Q: What does DFT-r2SCAN give for an O atom (neighbours Ga at 1.84 Å (which has 4 O), In at 2.12 Å (5 O), In at 2.16 Å (5 O); 3.27 Å from the defect) at an O vacancy holding one H (charge -1; as H on metal; the missing O was bonded to 3 In and 1 Ga; nearest metals Ga at 1.5 Å, Zn at 1.9 Å, Ga at 2.2 Å, Zn at 3.2 Å and Ga at 3.3 Å) in amorphous InGaZnO<sub>4</sub> (remark: such values missed their lab check; a learned potential made the glass; metals trap two of the electrons, and in HSE06 such forms are almost never as stable as charge +1)?
A: The ¹⁷O C_Q is 5.13 MHz and the asymmetry parameter of the nuclear quadrupole interaction is 0.32.